Crystal & Symmetry & System & expt. & Functional & Remark & Magnetic moment [μ_B/atom] \\
\hline
trigonal F6 Li1 Ru1 & No. 149 & biaxial ε$_{∥}$ = +1%, (11-20) plane & - & DFT-r2SCAN & - & 0.4 \\
tetragonal Ba1 Ni1 P2 V1 & No. 119 & biaxial ε$_{∥}$ = +1.6%, (110) plane & - & DFT-r2SCAN & - & 0.2 \\
orthorhombic Cr1 Cu2 Fe1 Pd2 Pt2 & No. 21 & - & - & DFT (LDA) & not the ground state & 0.8 \\
CoPdCu & Imm2 & - & - & WC & - & 0.7 \\
CsCl-type CoSi & Pm-3m & - & - & DFT (LDA) & - & 0.1 \\
InMnVCl6 & P312 & - & - & DFT-r2SCAN & - & 0.8 \\
tetragonal Fe2 Rh1 Ta1 & No. 139 & - & - & DFT-PBEsol & - & 1.1 \\
full-Heusler MnCo$_{2}$Sn & - & +3% [110] uniaxial strain & unstrained MnCo2Sn (Fm-3m): saturation moment per atom = 1.27 μB & DFT-PBEsol & - & 1.3 \\